Simulation summary

DD-PBE0 on HSE06 geometries gives C_N in c-boron nitride (charge 0, spin 1/2, about C3v symmetry, nucleus: B with 4 N at 1.56 Å, 3.88 Å from the atom with the most spin, mean of 3 alike) an isotropic component of the boron-11 hyperfine interaction of 0.69 MHz, a b(¹¹B) (A∥ = a + 2b) of 0.90 MHz, a CQ(¹¹B) of -0.08 MHz and a net unpaired spin inside the atomic Voronoi polyhedron of 0.004 electrons.